## RaSr3Br8 (I4/mmm)
r²SCAN+rVV10 results
energy offset between the first and second valence bands: 0.00 eV

## Rb2MgH4 (Pnma)
DFT-r2SCAN results
energy offset between the first and second valence bands: 0.00 eV

## T1-phase NaNbO3
DFT-r2SCAN results
energy offset between the first and second valence bands: 0.17 eV

## Ba3CaP2Cl2 (Cm)
r²SCAN+rVV10 results
energy offset between the first and second valence bands: 0.02 eV

## RbBiZn2Br8 (R-3)
r²SCAN+rVV10 results
energy offset between the first and second valence bands: 0.18 eV

## SbB2O4F (P3_2)
DFT-r2SCAN results
energy offset between the first and second valence bands: 0.07 eV

## BaSi2O2N2 (Cmc2_1)
DFT-r2SCAN results
energy offset between the first and second valence bands: 0.22 eV

## La2O2S (P63/mmc)
DFT-r2SCAN results
energy offset between the first and second valence bands: 0.00 eV

## C8H4Br2O2 (C2/c)
r²SCAN+rVV10 results
energy offset between the first and second valence bands: 0.00 eV

## AgHg2BS4 (Pmn2_1)
DFT-r2SCAN results
energy offset between the first and second valence bands: 0.00 eV

## KMgAuTe2 (Cmme)
r²SCAN+rVV10 results
energy offset between the first and second valence bands: 0.00 eV

## CuGa2Se3I (Cm)
r²SCAN+rVV10 results
energy offset between the first and second valence bands: 0.26 eV

## Zr2FePdBi2 (I-42d)
DFT-r2SCAN results
energy offset between the first and second valence bands: 0.00 eV

## Tl3YSc2Te6 (C2/m)
r²SCAN+rVV10 results
energy offset between the first and second valence bands: 0.92 eV

## Tl2ThSnTe4 (P2/m)
r²SCAN+rVV10 results
energy offset between the first and second valence bands: 0.91 eV

## Sr4SbPO (I4mm)
r²SCAN+rVV10 results
energy offset between the first and second valence bands: 0.00 eV